{"formula": "rhombohedral antimony telluride", "case": "Sr substituting for Sb (Sr(Sb))", "xc": "r2SCAN+rVV10", "Bader charge on Sr for defect charge state q = -1 [e]": 1.42}